DFT results

[PET-OMat-S (machine-learned potential)] CdZn₂Te₃ (cadmium zinc telluride) (Imm2, no. 44), (010) facet, t_film = 6.6 Å: surface energy σ = 0.2 J m⁻²
[GGA-PBEsol] NiCuAl4 (P-3m1): ΔH_f = -0.2 eV per atom